Calculated properties

Task: estimate the MACE-MPA-0 (machine-learned potential) result for MnFe3Te4 (space group No. 215) (remark: not the ground state).
Answer: compression modulus 11 GPa

Q: What does PBEsol give for a Ru substitutional on Co in L21 MnCo2Al (1 in 16)?
A: The D(E) averaged from about 0.4 eV below to about 0.4 eV above EF is 0.697 states/eV per atom, the spin polarization ratio near the Fermi energy is 67.99 %, the net μ_spin per cell is 31.11 μ_B and the maximum atom-resolved spin moment is 2.610 μ_B.